Calculated properties

r2SCAN+rVV10 run on clean (100) surface of silicon with p(2×2) ordering of buckled dimers, surface Si atom (bonded to 3 Si, and to S of the adsorbate; 0.4 Å below the adsorbate-free surface's top heavy atom) beside intact adsorbed COS, coverage 0.85 per nm² (remark: partly dissociated, with a bond stretched by over 18%) finished: bond distance R(Si–Si) = 2.35 Å, distance from surface Si to the bonded S atom of the adsorbate = 2.18 Å